DFT results

Q: What does r²SCAN give for a Ga atom (bonded to 4 O; 3.05 Å from the defect) at an O vacancy holding one H (charge +1; as H on metal; the missing O was bonded to 2 Ga and 1 Zn; nearest metals Zn at 2.0 Å, Ga at 2.5 Å, Ga at 3.3 Å, In at 3.6 Å and In at 3.7 Å) in low-density a-InGaZnO<sub>4</sub> model with ρ = 4.75 g·cm⁻³ (remark: such values missed their lab check; a learned potential made the glass; includes a lasting rearrangement of the glass)?
A: The nuclear quadrupole coupling constant C_Q of ⁷¹Ga is -9.7 MHz and the asymmetry parameter of the nuclear quadrupole interaction is 0.69.